DFT results

When ordered SiS₀.₅Se₁.₅ (space group C2, #5) (with the lattice vectors of Ge₂SSe₃) is calculated with PBEsol0, the theoretical band gap is 4.04 eV. When the Ti-Al compound TiAl₂ (space group P6/mmm, #191) is calculated with LDA+SOC, the theoretical band gap is 0.00 eV. When Al₂SeSi (space group I-42d, #122) (with the lattice vectors of Al₂SiTe) is calculated with HSE, the theoretical band gap is 1.95 eV. When Ge₂Ni₆Si (space group P-62m, #189) (+2% biaxial strain in (0001), no Poisson relaxation) is calculated with GGA-PBEsol, the theoretical band gap is 0.00 eV.